Simulation summary

1. Ca2LaTaN4 (I-4m2): PET-OMat-S (machine-learned potential) formation energy -1.17 eV per atom
2. TaWTe4 (P-6m2): rev-vdW-DF2 density of states within about 0.2 eV of the Fermi level 0.545 states/eV per atom